Computed values

When NiCsC$_{2}$N$_{2}$Cl (I4/mmm) is calculated with r2SCAN meta-GGA, the largest spin moment on one atom is 1.621 μB.
We ran TM on MnGaAlO4 (Cmcm) (remark: not the ground state) and found that its largest spin moment on one atom is 0.955 μB.
When a neutral Sn vacancy (V$_\text{Sn}$) in Sn$_{2}$Ca$_{6}$O (Fm$\bar{3}$m) (36 atoms per supercell) is calculated with DD-RSH-CAM, the largest spin moment on one atom is 0.024 μB.
We ran HSE06 hybrid DFT on KNaSmNbO5 (P4/nmm) and found that its largest spin moment on one atom is 4.987 μB.
When the NdRbS$_{2}$(11$\bar{2}$0) surface (R$\bar{3}$m) (slab thickness = 4.1 Å) is calculated with MGGAC, the largest spin moment on one atom is 2.720 μB.
When MnSn4Te5 (I4) is calculated with r2SCAN+rVV10 (remark: not the ground state), the largest spin moment on one atom is 4.584 μB.
When a thin film exposing the (111) face of MoO$_{2}$ (~8 Å thick, outermost O replaced by Se) is calculated with HSE06 hybrid DFT, the largest spin moment on one atom is 1.412 μB.
We ran DFT (PBEsol) on the FeRbCs$_{2}$F$_{6}$(1 1 0) surface (Fm$\bar{3}$m) (slab thickness = 9.7 Å) and found that its largest spin moment on one atom is 4.040 μB.
We ran r2SCAN meta-GGA on CrK$_{2}$OF$_{5}$ (C2/c) and found that its largest spin moment on one atom is 0.940 μB.
We ran MVS on a 2D slab of Pt$_{2}$VSSe$_{5}$ (Cm) (number of layers: 2) and found that its largest spin moment on one atom is 1.293 μB.
We ran HSE12s on the (100) surface of Ti2VO6 (Pnnm) (7.0 Å film) and found that its largest spin moment on one atom is 0.833 μB.
When the ilmenite-type MnNaCl$_{3}$(10$\bar{1}$1) surface (slab thickness = 10.8 Å) is calculated with r2SCAN+rVV10 (remark: doubtful: the result may have an error that comes from the set-up or the analysis), the largest spin moment on one atom is 4.564 μB.